Calculations on interstitial O next to interstitial O in cubic Y2O3 (Ia-3) (charge -1, spin 1/2, about C1 symmetry, nucleus: O with 1 O at 1.46 Å and 3 Y at 2.29 to 2.40 Å, part of the defect, 4.46 Å from the atom with the most spin) with r²SCAN on HSE06 geometries (remark: this charge is never the stable one) yield a quadrupole coupling eQVzz/h of ¹⁷O of -18.5 MHz and a net spin on the atom (in its Voronoi cell) of 0.005 electrons.
Calculations on a Bi dopant on a Hf site in baddeleyite-type hafnium oxide (charge 0, spin 1/2, about C1 symmetry, nucleus: O with 2 Hf at 2.02 to 2.12 Å and 1 Bi at 2.12 Å, 2.12 Å from the atom with the most spin) with r²SCAN on HSE06 geometries (remark: this charge is never the stable one) yield a quadrupole coupling eQVzz/h of ¹⁷O of -3.21 MHz and a net spin on the atom (in its Voronoi cell) of 0.108 electrons.
Calculations on a Ni dopant on a Hf site in zircon-type hafnium silicate (charge 0, spin 1, about C1 symmetry, nucleus: O with 1 Si at 1.63 Å, 1 Hf at 2.06 Å and 1 Ni at 2.14 Å, 2.14 Å from the atom with the most spin) with PBEsol on HSE06 geometries (remark: the sign means little, as η is near 1) yield a quadrupole coupling eQVzz/h of ¹⁷O of 3.36 MHz.
Calculations on Si on Hf's site next to Si on Hf's site in HfZrO4 (Pc) (polar orthorhombic phase, Hf and Zr in alternate (001) planes, charge +1, spin 1/2, about C1 symmetry, nucleus: O with 1 Si at 1.65 Å and 2 Zr at 2.18 to 2.34 Å, 2.56 Å from the atom with the most spin) with r²SCAN on HSE06 geometries (remark: a lower, rearranged state exists) yield a quadrupole coupling eQVzz/h of ¹⁷O of -4.03 MHz and a net spin on the atom (in its Voronoi cell) of 0.066 electrons.
Calculations on a C dopant on an O site paired with a Fe dopant on a Ga site in β-gallium oxide (charge +3, spin 2, on the Ga site with 6 O at a mean 2.00 Å and the O site with 3 Ga at a mean 1.87 Å, about Cs symmetry, nucleus: O with 1 C at 1.29 Å and 1 Ga at 1.96 Å, 2.71 Å from the atom with the most spin, mean of 2 alike) with DD-PBE0 on HSE06 geometries (remark: the sign means little, as η is near 1) yield a quadrupole coupling eQVzz/h of ¹⁷O of -7.78 MHz.
With r²SCAN on HSE06 geometries, we obtain for a Sc dopant on a Ti site in anatase titanium dioxide (I41/amd) (charge 0, spin 1/2, about C2v symmetry, nucleus: O with 2 Ti at 2.09 Å and 1 Sc at 2.24 Å, with the most spin) (remark: a lower, rearranged state exists) a quadrupole coupling eQVzz/h of ¹⁷O of -13.3 MHz and a net spin on the atom (in its Voronoi cell) of 0.819 electrons.
Calculations on a Hf dopant on a La site paired with an O vacancy in A-type lanthanum oxide (charge -2, spin 3/2, on the O site with 4 La at a mean 2.39 Å, about C3v symmetry, nucleus: O with 4 La at 2.35 to 2.42 Å, 2.39 Å from the atom with the most spin, mean of 6 alike) with r²SCAN on HSE06 geometries (remark: the ground state is unsure) yield a quadrupole coupling eQVzz/h of ¹⁷O of 0.62 MHz and a net spin on the atom (in its Voronoi cell) of 0.048 electrons.
With r²SCAN on HSE06 geometries, we obtain for a Co dopant on a Zr site in baddeleyite (zirconia) (charge -1, spin 2, about C1 symmetry, nucleus: O with 1 Co at 1.89 Å and 2 Zr at 2.06 to 2.16 Å, 1.89 Å from the atom with the most spin) a quadrupole coupling eQVzz/h of ¹⁷O of -2.17 MHz and a net spin on the atom (in its Voronoi cell) of 0.235 electrons.
Calculations on a S dopant on an O site paired with an O self-interstitial in α-quartz silica (P3221) (charge +1, spin 1/2, about C1 symmetry, nucleus: O with 2 Si at 1.61 to 1.62 Å, 2.98 Å from the atom with the most spin) with r²SCAN on HSE06 geometries yield a quadrupole coupling eQVzz/h of ¹⁷O of -5.06 MHz and a net spin on the atom (in its Voronoi cell) of 0.022 electrons.
Calculations on an Ag dopant on a Zn site paired with an O vacancy in wurtzite zinc oxide (charge +2, spin 1/2, about Cs symmetry, nucleus: O with 3 Zn at 1.98 to 2.01 Å and 1 Ag at 2.13 Å, 2.13 Å from the atom with the most spin) with r²SCAN on HSE06 geometries yield a quadrupole coupling eQVzz/h of ¹⁷O of -4.10 MHz and a net spin on the atom (in its Voronoi cell) of 0.229 electrons.
Calculations on an Al dopant on a Si site paired with an interstitial H atom in zircon-type ZrSiO4 (charge -1, spin 1/2, about C1 symmetry, nucleus: O with 1 Si at 1.60 Å and 2 Zr at 2.19 to 2.20 Å, 2.19 Å from the atom with the most spin) with PBEsol on HSE06 geometries (remark: this charge is never the stable one; the sign means little, as η is near 1) yield a quadrupole coupling eQVzz/h of ¹⁷O of -2.38 MHz.
With r²SCAN on HSE06 geometries, we obtain for a C dopant on an Al site paired with a Hf dopant on an Al site in alpha-alumina (charge +1, spin 1/2, about C3 symmetry, nucleus: O with 1 C at 1.39 Å and 3 Al at 1.96 to 2.21 Å, 1.39 Å from the atom with the most spin, mean of 3 alike) (remark: this charge is never the stable one) a quadrupole coupling eQVzz/h of ¹⁷O of -9.24 MHz and a net spin on the atom (in its Voronoi cell) of 0.061 electrons.
With r²SCAN on HSE06 geometries, we obtain for a Mn dopant on a Sn site in rutile tin dioxide (P42/mnm) (charge +1, spin 2, about C2v symmetry, nucleus: O with 1 Mn at 1.92 Å and 2 Sn at 2.09 to 2.11 Å, 1.92 Å from the atom with the most spin, mean of 4 alike) a quadrupole coupling eQVzz/h of ¹⁷O of 5.49 MHz and a net spin on the atom (in its Voronoi cell) of 0.077 electrons.
Calculations on a Cr dopant on an In site in bixbyite indium oxide (charge +2, spin 1/2, on the In site with 6 O at a mean 2.19 Å, about C2 symmetry, nucleus: O with 1 Cr at 1.82 Å and 3 In at 2.32 to 2.36 Å, 1.82 Å from the atom with the most spin, mean of 2 alike) with r²SCAN on HSE06 geometries (remark: the sign means little, as η is near 1) yield a quadrupole coupling eQVzz/h of ¹⁷O of 3.42 MHz.
Calculations on an Y dopant on a Ge site paired with an O vacancy in hexagonal germanium dioxide (charge 0, spin 1/2, about C1 symmetry, nucleus: O with 2 Ge at 1.75 to 1.77 Å, 1.77 Å from the atom with the most spin) with r²SCAN on HSE06 geometries (remark: this charge is never the stable one) yield a quadrupole coupling eQVzz/h of ¹⁷O of -6.19 MHz and a net spin on the atom (in its Voronoi cell) of 0.086 electrons.
With r²SCAN on HSE06 geometries, we obtain for a Re dopant on a Ti site in tetragonal strontium titanate (charge +1, spin 1, about C1 symmetry, nucleus: O with 2 Ti at 1.88 to 2.03 Å and 2 Sr at 2.74 Å, 4.37 Å from the atom with the most spin, mean of 2 alike) (remark: some of the distortion may be the host's own) a quadrupole coupling eQVzz/h of ¹⁷O of -0.77 MHz and a net spin on the atom (in its Voronoi cell) of 0.007 electrons.
Calculations on a Tc dopant on a Ga site in monoclinic IGZO (InGaZnO4) (P2/m) (Ga and Zn ordered in rows, charge 0, spin 2, about Cs symmetry, nucleus: O with 2 Zn at 1.94 to 1.95 Å, 1 Ga at 2.02 Å and 1 Tc at 2.20 Å, 2.2 Å from the atom with the most spin) with r²SCAN on HSE06 geometries yield a quadrupole coupling eQVzz/h of ¹⁷O of 0.52 MHz and a net spin on the atom (in its Voronoi cell) of 0.161 electrons.